At the HISS level, nitrogen substituting for oxygen together with added hydrogen near the amorphous Al2O3/amorphous InGaZnO4 interface (d_int = 6.5 Å (in a-InGaZnO4, from interface #1)) (remark: one site in one model; includes a wider rearrangement of the stack; an unsure charge correction; its depth differs with its charge; the passivant doesn't stay bonded at the defect; not checked against measurements) shows a ΔE of the passivation reaction with H2 molecules as reference, E_F = midgap of a-InGaZnO4 (ΔE < 0 exothermic) of -1.34 eV.

At the HSE06 on r²SCAN geometries level, an In atom (bonded to 4 O; 2.88 Å from the defect) at interstitial H (charge -1; as H on metal; nearest metals Ga at 1.5 Å, Ga at 2.5 Å, Ga at 2.7 Å, In at 2.9 Å and In at 3.2 Å) in amorphous indium gallium zinc oxide with an atomic ratio of In:Ga:Zn = 2:3:1 (remark: such values missed their lab check, which had only other elements; a learned potential made the glass; usually not the lowest form at this charge) shows a C_Q(¹¹⁵In) of 298 MHz.